Simulation summary

| Crystal | Space group | Case | Functional | Remark | Result |
|---|---|---|---|---|---|
| cubic WN | #221 | interstitial Bi (Bi_i) diffusion | r2SCAN meta-GGA | - | Bader charge of Bi (in the lowest state) 1.11 e; magnetic moment of Bi (in the lowest state) 0 μB; relaxation volume (in the lowest state) 19.0 Å³; shortest Bi-N distance (in the lowest state) 2.21 Å |
| W | Pm-3n | Bi migration by the vacancy mechanism, on W's site, paired with a vacancy of W | r2SCAN meta-GGA | - | Bader charge of Bi (in the lowest state) 0.01 e; magnetic moment of Bi (in the lowest state) 0 μB; relaxation volume (in the lowest state) -1.3 Å³; shortest Bi-W distance (in the lowest state) 2.76 Å |
| bismuth in place of an tantalum atom in amorphous Ta50Si20N30 | - | mean of the per-site values | r2SCAN meta-GGA | a learned potential made the glass | Bader charge of Bi 0.29 e; Bader volume of Bi 20.9 Å³; magnetic moment of Bi 0 μB; distance from Bi to its nearest atom 2.44 Å |
| tetragonal Nb4N3 | #139 | Bi substitutional on Nb (Bi_Nb), energetically preferred site among the inequivalent ones | r2SCAN meta-GGA | - | Bader charge of Bi 0.50 e; magnetic moment of Bi 0 μB; relaxation volume 10.6 Å³; shortest Bi-N distance 2.47 Å; shortest Bi-Nb distance 2.78 Å |